Simulation summary

crystal, space group, theory, result
BaTeSe3, P21/m, r2SCAN+rVV10, computed spin-orbit-corrected direct band-gap energy 0.94 eV
LaNi5Ge2, Immm, r2SCAN meta-GGA, imaginary part of the interband dielectric function at 0.5 eV 75; imaginary part of the interband dielectric function at 0.75 eV 54; imaginary part of the interband dielectric function at 1 eV 47; imaginary part of the interband dielectric function at 1.25 eV 36; imaginary part of the interband dielectric function at 1.5 eV 29; imaginary part of the interband dielectric function at 2 eV 16
MgCu4, I4/m, r2SCAN meta-GGA, λ_dip (reflectance) 420 nm; reflectivity at the dip 40 %
C4H20MnN4O18V6, P-1, r2SCAN+U+rVV10, depth of the other spin channel's band edge below the valence band maximum 1.20 eV; absolute difference between majority- and minority-spin CBM energies 0.06 eV